- freestanding (001)-oriented ZrO$_2$ thin film 6 cation layers thick, cut from the ferroelectric orthorhombic Pca2_1 phase, polar axis c, 1×2 cell, with 2 × (OH⁻ added on the positive face and H⁺ added on the negative face), doped with 2 N for O and 1 O vacancy per 53 Å² cell, dopants in the outermost cation layer at the polarization's positive face: LDA on r²SCAN+rVV10 geometries (remark: not checked against measurements; includes a lasting rearrangement of the host; sensitive to the arrangement of H) change in vacuum-level discontinuity on dopant incorporation (surface with positive polarization charge minus surface with negative polarization charge) 0.53 eV
- GaN, Ga antisite on the N site, overall spin moment 1 μB when the defect charge is +3, 2 μB when it is +2, metastable arrangement when it is +2: DD-r²SCAN (remark: one charge is never the lowest (negative U); one vibration describes it poorly; from an extrapolated curve; such barriers missed their lab check, and real ones can be far lower) E$_b$,n (classical, CC diagram, q = +3 before capture) 0.54 eV
- gaseous SiCl2, partial pressure 10 Pa in 100 Pa of N$_2$: unimolecular rate theory on PBE0-D3(BJ) (remark: the same calculation in ωB97M-V missed its lab check on main-group rates) log10(k$_{max}$ / s⁻¹) for total one-step unimolecular decomposition at 100 °C, with k$_{max}$ an upper bound -49.6, log10(k$_{max}$ / s⁻¹) for total one-step unimolecular decomposition at 200 °C, with k$_{max}$ an upper bound -37.1, log10(k$_{max}$ / s⁻¹) for total one-step unimolecular decomposition at 300 °C, with k$_{max}$ an upper bound -29.0, log10(k$_{max}$ / s⁻¹) for total one-step unimolecular decomposition at 400 °C, with k$_{max}$ an upper bound -23.3
- vapor-phase ligand metathesis of TiF$_4$ with Al(CH$_3$)$_3$ giving Ti(CH$_3$)F$_3$ and Al(CH$_3$)$_2$F: ωB97X-D3(BJ) reaction entropy ΔS$_r$ (298 K, 1 bar) 23.2 J/(mol K), reaction zero-point energy change ΔE$_{ZPE}$ -0.5 kJ/mol
- IrO2 in P42/mnm, rutile-type structure, in tension along [100], other stresses relaxed: RPBE true tensile stress at 15% strain 23.6 GPa, true tensile stress at 17.5% strain 28.5 GPa, true tensile stress at 20% strain 33.2 GPa, true tensile stress at 22.5% strain 37.4 GPa, true tensile stress at 25% strain 40.4 GPa, true tensile stress at 27.5% strain 41.7 GPa
- reaction HI* → H* + I* on Al-terminated θ-CuAl2(001) precovered with 10.9 F per nm², slab cell with a surface area of 1.46 nm²: r²SCAN+rVV10//rev-vdW-DF2 (remark: the same calculation in rev-vdW-DF2 missed its lab check on clean surfaces' barriers; the surface itself rearranges; the layer rearranges into a lower form than its reference; the layer has a lower arrangement that the search missed; counts from the reactant's rearranged layer; the top may be too high, as its layer is in a higher form than the reactant's; the search may have missed a lower arrangement of the layer; may include a further rebuilding of the surface; only an estimate, as no saddle converged; the top lies below the separated reactants or products) activation barrier relative to the adsorbed reactant -0.27 eV
- adsorbate-free β-Si$_3$N$_4$(0001), surface Si atom (bonded to 3 N, and to Cl of the adsorbate; 0.2 Å below the adsorbate-free surface's top heavy atom) beside reacted AlMe2Cl (split into Al (on N), 2 × CH3 (on Si) and Cl (on Si)), adsorbed at an areal density of 0.67/nm²: r²SCAN+rVV10 (remark: the surface is metastable, as it has a lower form; other products may be lower) Si-N bond length (min) 1.71 angstrom, longest Si–N bond 1.76 angstrom, silicon–chlorine bond distance to the adsorbate 2.06 angstrom
- clean Si(001)-2×1, with its top two layers of Ge, neutral As atom on Si's site, 2.36 nm² cell: r²SCAN+rVV10 (remark: the reference has a trapped carrier, so it depends on that one's depth) mean length of the As atom's bonds to the host (in the third atomic layer (between the dimer rows)) 2.46 Å, mean length of the As atom's bonds to the host (in the third atomic layer (under a dimer row)) 2.43 Å, mean length of the As atom's bonds to the host (in the fourth atomic layer (between the dimer rows)) 2.44 Å, mean length of the As atom's bonds to the host (in the fourth atomic layer (under a dimer row)) 2.41 Å, average bond length between an As atom in the sixth atomic layer and its host neighbors 2.42 angstrom, mean length of the As atom's bonds to the host (in the ninth atomic layer) 2.42 Å